Computed values

HSE06 run on Na2CuPS4 (I-4), constrained to the Ag2CuPS4 lattice finished: calculated minimum direct band gap = 3.734 eV